Computed values

Compound; Space group; Method; Remark; Mixing energy relative to As3Se2 and As3S2 in the R-3m structure [meV atom⁻¹]
As9Se4S2; P-1; vdW-DF-C09; doubtful: it includes the strain energy of another functional's geometry; 4.374